Task: estimate the r2SCAN+rVV10//rev-vdW-DF2 result for the surface reaction SiF2CH3_ads → CH3_ads + SiF2_ads over Ru(0001) (remark: the same calculation in rev-vdW-DF2 missed its lab check).
Answer: activation barrier from the adsorbed reactant 0.27 eV

Q: What does HSE06 give for a defect pair of the oxygen interstitial and a lattice vacancy in diamond cubic Si (ground-state structure at each charge state q)?
A: The lowest principal value of the elastic dipole (positive if it expands the crystal) (charge 0) is -16.9 eV, the middle principal value of the elastic dipole (positive if it expands the crystal) (charge 0) is -15.3 eV and the highest principal value of the elastic dipole (positive if it expands the crystal) (charge 0) is 3.3 eV.

Q: What does HSE06 on r2SCAN geometries give for cubic C (Fd-3m) (shear plane (111), shear direction [11-2], remaining stresses zero) (remark: on a coarse k-mesh that may miss the band edges)?
A: The band gap (at r2SCAN's highest stress) is 0.00 eV.

Q: What does ωB97X-D3(BJ) give for gaseous BI2⁺ (singlet, cation of: boron diiodide)?
A: The Hirshfeld charge on the B atom is 0.20 e and the Hirshfeld charge on each I atom is 0.40 e.

Q: What does r2SCAN ΔSCF on HSE06 geometries give for a Si atom (bonded to 4 O at 1.59 to 1.70 Å; 2.4 Å into the amorphous SiO2 from the Si/SiO2 interface at the channel's upper face) in a stack of Al2O3/SiO2 bilayer on (001) silicon (remark: atoms' shifts narrowly missed their lab check; one small model of the interface; the frozen core made Si's shifts 12% too large in test molecules; includes this model's interface dipole)?
A: The core-level Si 2p binding-energy shift (relative to the mean line inside the Si) is 4.19 eV.

Task: estimate the LAK on r2SCAN geometries result for InGaZnO4 (space group R3m) doped with 3.1×10²¹ cm⁻³ Lu on 25% of the In sites (ordered uncharged dopants in a crystal with separate gallium and zinc layers, r2SCAN-optimized lattice of the undoped material, spin-orbit effects ignored) (remark: not checked against measurements).
Answer: shift of the valence band edge on doping (aligned at the host's cores) -0.019 eV, spectral weight kept by the valence band edge 99 %, share of the valence band edge on Lu 0.2 %, shift of the conduction band edge on doping (aligned at the host's cores) 0.258 eV, spectral weight kept by the conduction band edge 96 % and share of the conduction band edge on Lu 2.8 %

Task: estimate the HSE06 result for Pca21-phase Hf0.5Zr0.5O2 with silicon on 6.25% of its cation sites and charge-uncompensated vacancies on 3.12% of its O sites (no applied stress, one SQS realization with cell contents Hf15Zr15Si2O62) (remark: not checked against measurements; the polar phase is strongly distorted).
Answer: lattice constant a 5.276 Å, lattice constant b 5.036 Å and lattice constant c 5.050 Å

Q: What does HSE06 give for an oxygen monovacancy in baddeleyite (O2Zr) (charge -1, spin 1/2, on the O site with 4 Zr at a mean 2.21 Å, about C1 symmetry, nucleus: Zr with 6 O at 2.03 to 2.32 Å, 3.31 Å from the atom with the most spin) (remark: hardly checked against measurements for such a metal; much of the isotropic part may be the PAW potential's error; the isotropic part is numerically unsure by about 3 MHz; the orbital term is left out, and may be large; the isotropic part lacks core polarization)?
A: The principal ⁹¹Zr hyperfine value (smallest in size) is 3.96 MHz, the principal ⁹¹Zr hyperfine value (middle in size) is 10.7 MHz and the principal ⁹¹Zr hyperfine value (largest in size) is 17.8 MHz.

Task: estimate the HSE06 result for an N vacancy near the interface of Si4O5N2 on Si(001) (1.0 Å into the amorphous Si4O5N2 from interface 2, at a site bonded to 3 Si) (remark: one site in one model; one charge is only metastable; the defect moves or rebonds away from this site; this method missed its lab check).
Answer: vertical level above valence band of Si (charge -1 to 0) 1.06 eV, relaxation energy after the vertical transition (charge -1 to 0) 0.20 eV and mass-weighted displacement ΔQ between the charge states (0/-1) 2.1 amu^½ Å

Task: estimate the transition-state theory on HSE06-D3(BJ)//r2SCAN+rVV10 result for the reaction SiH3Cl(g) → SiH2Cl* + H* (dissociative adsorption; SiH2Cl goes to the Ge atom and H to the Si atom) at the two atoms of one dimer (bare Si and bare Ge) on Si(001)-(2×1) with all other surface sites capped by H (lateral cell area of 2.36 nm²) (remark: r2SCAN+rVV10 missed its lab check on barriers).
Answer: log10 of the rate of crossing the barrier in s⁻¹ (from the gas at 1 Torr, per free site, 400 °C) 4.1, log10 of the rate of crossing the barrier in s⁻¹ (from the gas at 1 Torr, per free site, 600 °C) 3.6, log10 of the rate of crossing the barrier in s⁻¹ (from the gas at 1 Torr, per free site, 800 °C) 3.3, log10 of the rate of crossing the barrier in s⁻¹ (from the gas at 1 Torr, per free site, 1000 °C) 3.2, log10 of the rate constant of crossing the barrier in s⁻¹ (from the adsorbed state, 400 °C) 10.9 and log10 of the rate constant of crossing the barrier in s⁻¹ (from the adsorbed state, 600 °C) 11.2

Q: What does ωB97M-V//ωB97X-D3(BJ) give for electron-impact ion-pair formation from gas-phase Hf(NCO) giving Hf⁺ + NCO⁻ (remark: not checked against measurements; spin-contaminated; an atom's spin-orbit lowering may be too small)?
A: The thermochemical threshold energy at 0 K is 8.21 eV.

Q: What does r2SCAN with semicore states give for a Zn atom (bonded to 4 O at 1.94 to 2.04 Å) in a-InGaZnO4 (low density, 4.75 g/cc) (non-defective cell, melt-quench realization 7) (remark: such values missed their lab check; a learned potential made the glass)?
A: The quadrupole coupling C_Q of ⁶⁷Zn is 16.5 MHz.

Q: What does LAK on r2SCAN geometries give for an O atom (neighbours Zn at 1.96 Å (which has 4 O), Zn at 1.97 Å (4 O), Zn at 2.02 Å (5 O), Zn at 2.07 Å (5 O); 2.79 Å from the defect) at interstitial H (charge 0; as H on metal; nearest metals Zn at 1.7 Å, Zn at 1.8 Å, Zn at 2.5 Å, Zn at 2.8 Å and Zn at 2.8 Å) in amorphous In-Zn oxide (In:Zn = 1:3) (remark: a learned potential made the glass; the structure isn't a minimum in HSE06; this form is never the stable one in HSE06)?
A: The net s spin on the atom (in its PAW sphere) is 0.002 electrons and the net p spin on the atom (in its PAW sphere) is 0.067 electrons.

Q: What does ωB97M-V/SMD//B3LYP-D4 with no outer waters give for aqueous [Fe(C3H2O4)(H2O)4] (octahedral, quintet, ligand bound by 2 carboxyl O; ligand, in any protonation state: malonate)?
A: The intrinsic atomic orbital charge on Fe is 1.42 e, the intrinsic atomic orbital charge on the malonate ligand is -1.74 e, the mean intrinsic atomic orbital charge per water ligand is 0.08 e, the intrinsic atomic orbital charge on the most positive H is 0.432 e and the spin population on Fe is 3.78.

Q: What does PBE0-D3(BJ) give for gaseous W(nPr)F5?
A: The W-C distance (centre to ligand) is 2.103 Å, the shortest W-F distance (centre to ligand) is 1.842 Å, the longest W-F distance (centre to ligand) is 1.855 Å, the intrinsic atomic orbital charge on the central W is 2.32 e and the Bader charge on the central W is 3.25 e.

Task: estimate the rev-vdW-DF2 result for tetragonal BTa2 (I4/mcm) (remark: not checked against measurements; has imaginary modes).
Answer: harmonic free energy of formation at 200 °C -0.526 eV/atom, harmonic free energy of formation at 300 °C -0.523 eV/atom and harmonic free energy of formation at 400 °C -0.521 eV/atom

Q: What does HSE06 on r2SCAN+rVV10 geometries give for a monolayer of In2Se3 based on the α-In2Se3 structure (biaxial strain of -4%, optimized from a polar starting geometry, lower metal four-coordinate and upper metal six-coordinate) (remark: not checked against measurements; another form is lower than the polar one)?
A: The valence band maximum relative to the vacuum above (at 0.12 of the way from Γ to M) is -6.640 eV and the conduction band minimum relative to the vacuum above (at Γ) is -5.062 eV.

Task: estimate the r2SCAN + T-matrix and Boltzmann transport result for V_Al in corundum (Al2O3) (defect charge -3, concentration 1e20 cm⁻³, carrier-phonon scattering not included) (remark: this method missed its lab check on dopants that give free carriers; the defect's scattering is probably a little low; the change in the bonds probably reaches beyond the atoms calculated; a lower structure may have been missed; this charge state may not be the stable one).
Answer: mean phonon-defect scattering rate (2 THz) 1.2 ns⁻¹, mean phonon-defect scattering rate (3 THz) 5.8 ns⁻¹, mean phonon-defect scattering rate (4 THz) 20 ns⁻¹, mean phonon-defect scattering rate (6 THz) 160 ns⁻¹, mean phonon-defect scattering rate (8 THz) 190 ns⁻¹ and mean phonon-defect scattering rate (12 THz) 220 ns⁻¹

Q: What does one-shot HSE06 on r2SCAN+rVV10 orbitals and geometries give for an unsupported w-AlN(0001) film (P6_3mc, 2 cation layers) (2×2 surface unit cell, area 33 Å², 3 F⁻ added to the positively charged face and an equal number of H⁺ to the negatively charged face) (remark: not checked against measurements; sensitive to the arrangement of H; the k-mesh can miss a band edge)?
A: The electron affinity (from the bulk band edge, polarization's positive face) is 4.29 eV and the electron affinity (from the bulk band edge, polarization's negative face) is -0.13 eV.

Q: What does r2SCAN give for one N atom replacing one O atom in amorphous In-Ga-Zn oxide (In:Ga:Zn atomic ratio 4:1:1) (in place of an O atom that had three In neighbors at 2.11, 2.11 and 2.11 Å, Fermi level at the bottom of the conduction band, with 1/2 N2 and 1/2 O2 as references) (remark: a learned potential made the glass; not checked against measurements, and a related check on crystals missed; a single hole may be bound too weakly; one site in one model; may include the glass's own relaxation)?
A: The formation energy (charge 0) is 4.73 eV.

Q: What does r2SCAN-D4/SMD//B3LYP-D4 give for the aqueous cleavage of the Si-N bond of Si(OSiH3)3-NHSiH3 (a cluster model of silicon oxynitride) by water (helped by H3PO4) (3 further explicit waters, etchant at 1 mol/L, associative path) (remark: this method missed its lab check; the change with temperature is unreliable; ωB97M-V's Si-N barriers are far below those from measured etch rates)?
A: The log10 of the Eyring rate per bond in s⁻¹ (80 °C, 1 mol/L of etchant) is 1.6 and the log10 of the Eyring rate per bond in s⁻¹ (160 °C, 1 mol/L of etchant) is 1.7.

Q: What does ωB97M-V/SMD//B3LYP-D4 give for the aqueous oxidation of the Si-H bond of Si-H on the dimer of a nine-atom cage cut from Si(100) and capped with H (a cluster model of silicon) by H2O2 (3 more waters included explicitly, 1 mol dm⁻³ etchant, oxidation proceeds stepwise) (remark: this method missed its lab check)?
A: The Gibbs energy barrier at 25 °C (largest rise from the reactants or any minimum reached first) is 139.6 kJ/mol, the log10 of the Eyring rate per bond in s⁻¹ (25 °C, 1 mol/L of etchant) is -11.7 and the log10 of the second-order Eyring rate constant per bond in L mol⁻¹ s⁻¹ (25 °C, dilute limit) is -11.7.

Task: estimate the PW6B95-D3(BJ)//ωB97X-D3(BJ) result for the gas-phase oxidative addition Fe(CO)4 + H2 → FeH2(CO)4 (remark: the same calculation in ωB97M-V missed its lab check on activation energies).
Answer: transition-state enthalpy at 298 K (relative to the separated reactants, singlet path, step 2 of 2) -42.0 kJ/mol

Task: estimate the r2SCAN result for an O atom (bonded to 2 In, 1 Ga and 1 Zn; 3.09 Å from the defect) at an O vacancy (charge 0; the missing O was bonded to 1 In and 2 Ga; nearest metals Ga at 1.5 Å, In at 1.7 Å, Ga at 2.9 Å, In at 3.0 Å and Zn at 3.2 Å) in amorphous In-Ga-Zn-O (In:Ga:Zn = 4:2:3) (remark: such values missed their lab check; a learned potential made the glass; the sign means little, as η is near 1).
Answer: quadrupole coupling C_Q of ¹⁷O 3.04 MHz and field-gradient asymmetry η 0.96